First-principles data

BEEF-vdW on rev-vdW-DF2 geometries run on bare Ru(0001), ordered monolayer of the carboxylic acid C7H5F9O2 (R-COOH → RCOO* + ½ H2, R = 1H,1H,2H,2H-perfluorohexyl), 2.27 molecules per nm², 1 per cell (remark: this kind of calculation missed its lab check; such changes were mostly too negative) finished: ΔΦ = -0.60 eV
BEEF-vdW on rev-vdW-DF2 geometries run on bare TiC(100), ordered monolayer of the phosphonic acid C12H27O3P (R-PO(OH)2 → RPO3H* + ½ H2, R = dodecyl), 3.06 molecules per nm², 2 per cell (remark: this kind of calculation missed its lab check; such changes were mostly too negative) finished: ΔΦ = -0.13 eV
rev-vdW-DF2 run on bare Al(111) surface, ordered monolayer of the thiol C11H22S (R-SH → RS* + ½ H2, R = undec-10-enyl), packing density 4.15 molecules/nm², 2 per supercell (remark: this kind of calculation missed its lab check; such changes were mostly too negative; a thicker slab binds a little more weakly) finished: ΔΦ = -0.52 eV
r2SCAN+rVV10 on rev-vdW-DF2 geometries run on bare Ni(111) surface, ordered monolayer of the phosphonic acid C12H27O3P (R-PO(OH)2 → RPO3H* + ½ H2, R = dodecyl), packing density 3.85 molecules/nm², 1 per supercell (remark: this kind of calculation missed its lab check; such changes were mostly too negative) finished: ΔΦ = -1.07 eV
r2SCAN+rVV10 on rev-vdW-DF2 geometries run on bare Re(0001) surface, ordered monolayer of the amine C18H39N (R-NH2 → RNH2*, R = octadecyl), packing density 3.81 molecules/nm², 1 per supercell (remark: this kind of calculation missed its lab check; such changes were mostly too negative) finished: ΔΦ = -2.75 eV
BEEF-vdW on rev-vdW-DF2 geometries run on bare Cu(110), ordered monolayer of the phosphonic acid C12H27O3P (R-PO(OH)2 → RPO3H* + ½ H2, R = dodecyl), 3.19 molecules per nm², 2 per cell (remark: this kind of calculation missed its lab check; such changes were mostly too negative; a thicker slab binds a little more weakly) finished: ΔΦ = -0.99 eV
r2SCAN+rVV10 on rev-vdW-DF2 geometries run on clean rutile TiO2(110), ordered monolayer of the thiol C2H6S (R-SH → RS* + H*, R = ethyl, H* on a surface anion), packing density 3.49 molecules/nm², 2 per supercell (remark: this kind of calculation missed its lab check; sensitive to the slab's thickness; such changes were mostly too negative; protons moved, so the layer isn't quite the equation's product) finished: vacuum level shift ΔE_vac on coating, excluding band bending = -1.28 eV
optB88-vdW on rev-vdW-DF2 geometries run on pristine (001) surface of β-Mo2N, ordered monolayer of the phosphonic acid C6H7O3P (R-PO(OH)2 → RPO3H* + ½ H2, R = phenyl), packing density 3.69 molecules/nm², 2 per supercell (remark: this kind of calculation missed its lab check; r2SCAN+rVV10's magnetism here may be an artefact; such changes were mostly too negative; noisy by about 0.05 eV; protons moved, so the layer isn't quite the equation's product) finished: ΔΦ = -1.30 eV